Simulation summary

formula & case & theory & acceptor ionization energy (0/-) [eV] \\
\hline
cubic calcium fluoride & F self-interstitial & PBE0 & 2.36 \\